Task: estimate the PET-OMat-S (machine-learned potential) result for Ru-site Au (next to 6 Ru and 8 Ti) in ScTi2Ru3 (P4/mmm, tetragonal) (on 1 of 12 sublattice sites).
Answer: substitution energy E_sub 0.76 eV

Q: What does BEEF-vdW give for a (11-20) thin film of BaAg2Al (approximately 11 Å thick, indexed in the ordered unit cell, with Au on the outermost Ag sites)?
A: The work function Φ is 3.48 eV.

Task: estimate the vdW-DF2 result for La6In2C (Fm-3m, cubic).
Answer: D(E) averaged from about 0.4 eV below to about 0.4 eV above E_F 1.091 states/eV per atom

Q: What does BEEF-vdW give for CdGeAsP (P1, triclinic) (remark: doubtful: it includes the strain energy of another functional's geometry)?
A: The alloy formation enthalpy from the Cm parent compounds CdGeP2 and CdGeAs2 is 5.504 meV/atom.

Q: What does DFT (PBEsol) give for VMo2CrN4(11-20) surface (P-6m2, hexagonal) (film thickness 6.9 Å)?
A: The work function Φ is 4.17 eV.

Q: What does hybrid DFT (HSE06) give for CrPt5(010) surface (Cmmm, orthorhombic) (film thickness 5.8 Å)?
A: The calculated band gap is 0.00 eV.

Q: What does DFT (r2SCAN) give for a neutral Mo-on-Ru antisite defect (next to 3 Mo, 8 Ru and 1 W) in ordered W0.25Mo0.75Ru3 (P-6m2, hexagonal) (48-site supercell, all Δμ = 0 relative to the elemental phases)?
A: The E_form is 0.58 eV.

Q: What does DFT (r2SCAN) give for N-site O in Mo3Zn2N (P4132, cubic) (on 1 of 4 sublattice sites)?
A: The lattice constant a is 6.778 angstrom, the ⟨d_NN⟩ (dopant site, 6-fold coordination) is 2.153 angstrom and the relative change in volume per atom is 0.321 %.

Task: estimate the SevenNet-0 (machine-learned potential) result for Cu2CoIrS4 (Pm).
Answer: volume per atom 17.6 Å³/atom

Task: estimate the DFT (r2SCAN) result for Ba4Bi2O(100) surface (I4mm, tetragonal) (film thickness 13.0 Å) (remark: doubtful).
Answer: work function Φ 2.60 eV

Q: What does MGGAC give for YPd2Au8(100) surface (C2/m, monoclinic) (film thickness 14.4 Å)?
A: The D(E) averaged from about 0.2 eV below to about 0.2 eV above E_F is 0.349 states/eV per atom.

Q: What does hybrid DFT (HSE06) give for MgFeIr2(110) surface (Fm-3m, cubic) (film thickness 4.3 Å)?
A: The D(E) averaged from about 0.2 eV below to about 0.2 eV above E_F is 0.515 states/eV per atom, the electron spin polarization in an energy window around E_F is -0.22 % and the maximum local spin moment is 3.489 μ_B.

Q: What does MACE-MPA-0 (machine-learned potential) give for beta-lead dioxide(001) surface (P42/mnm, tetragonal) (film thickness 3.4 Å)?
A: The specific surface energy is 0.67 J/m².

Q: What does DFT (r2SCAN) give for La8GeSe7 (I4/mmm)?
A: The lattice constant a is 8.673 angstrom and the c lattice constant is 12.28 angstrom.

Q: What does DFT (PBEsol) give for NaLi2Lu3Rh3Sb3 (Imm2, orthorhombic) (remark: doubtful: two programs disagree under PBEsol)?
A: The conduction-band effective mass is 1.34 mₑ.

Task: estimate the DFT (PBEsol) result for Ca-site Hf in Ca2Rh4NiB4 (Fmmm, orthorhombic) (on 1 of 8 sublattice sites).
Answer: D(E) averaged from about 0.4 eV below to about 0.4 eV above E_F 0.242 states/eV per atom

Task: estimate the DFT (r2SCAN) result for Na2AgBi3ZrS8 (C2/m, monoclinic).
Answer: volume per atom 24.2 Å³/atom

Task: estimate the DFT (PBEsol) result for Cu2GaBS4 (C2, monoclinic) (remark: doubtful: it relaxed to a cell whose proportions differ from the given one's by over 8%).
Answer: volume per atom 16.1 Å³/atom

Task: estimate the r2SCAN+D3(BJ) result for a sheet of GaSe2 (P-1) (2 layers).
Answer: cleaving energy 0.31 J/m²

Q: What does DFT (r2SCAN) give for Zr2PbO2 (I4/mmm, tetragonal)?
A: The D(E) averaged from about 0.4 eV below to about 0.4 eV above E_F is 0.425 states/eV per atom.

Task: estimate the DFT (PBEsol) result for PdPt5Sn8 (P2/m, monoclinic).
Answer: D(E) averaged from about 0.4 eV below to about 0.4 eV above E_F 0.332 states/eV per atom and alloy formation enthalpy from the R-3m parent compounds Pt3Sn4 and Pd3Sn4 -4.417 meV/atom

Task: estimate the PET-MAD-S 1.6 (machine-learned potential) result for vanadium-site Nb (10-fold site) in VNi (Pnma, orthorhombic) (on 1 of 16 sublattice sites).
Answer: substitution energy E_sub 0.12 eV

Q: What does hybrid DFT (HSE06) give for Sc-site Cd (site 2 of 2) in Sc3ZrGa12 (P4/mmm, tetragonal) (on 1 of 6 sublattice sites)?
A: The substitution energy E_sub is 3.07 eV.

As measured, HgS (α (cinnabar, hexagonal), P3121) has a band gap of 2.0 eV.
Task: estimate the hybrid DFT (HSE06) result for mercury sulfide (Pmmn, orthorhombic).
Answer: calculated direct band gap 0.757 eV

Q: What does SOGGA give for AgInBi (Immm) (remark: doubtful: it includes the strain energy of another functional's geometry)?
A: The formation energy per atom is 0.02 eV/atom.

Q: What does MS-PBEl give for Ta-site Bi in L21 TaCo2Al (on 1 of 8 sublattice sites) (remark: doubtful: it includes the strain energy of another functional's geometry)?
A: The substitution energy E_sub is 3.15 eV.

Q: What does WC give for TiVC (I-42d, tetragonal)?
A: The D(E) averaged from about 0.4 eV below to about 0.4 eV above E_F is 0.579 states/eV per atom.

Q: What does hybrid DFT (HSE06) give for Pb substituting for In in Zn2In3AlO8 (R-3m) (1 in 6)?
A: The calculated maximum gap around the Fermi energy is 1.782 eV and the calculated energy of the lowest unoccupied state relative to the highest occupied state is 0.000 eV.

Q: What does DFT (PBEsol) give for ytterbium(II) bromide(010) surface (Pnnm, orthorhombic) (film thickness 16.9 Å) (remark: 4f levels left out)?
A: The E_vac − E_CBM is 2.96 eV.

Q: What does PBEsol+D3(BJ) give for the neutral Cs vacancy in Cs2LuAgCl6 (Fm-3m, cubic) (40-atom simulation cell) (remark: doubtful: the moment doesn't fit the electron count, so bands are partly filled on this k-mesh)?
A: The net magnetic moment of the simulation cell (spin only) is 0.837 μ_B and the maximum local spin moment is 0.088 μ_B.

Q: What does RS-DDH give for the neutral N vacancy (next to 3 In and 3 Sc) in ordered Sc0.25In0.5Al0.25N (R-3m, rhombohedral) (32-atom simulation cell)?
A: The calculated maximum gap around the Fermi energy is 1.503 eV and the calculated energy of the lowest unoccupied state relative to the highest occupied state is 0.000 eV.

Q: What does r2SCAN-L give for Pt24HfIn15 (P-6m2, hexagonal)?
A: The D(E) averaged from about 0.4 eV below to about 0.4 eV above E_F is 0.251 states/eV per atom.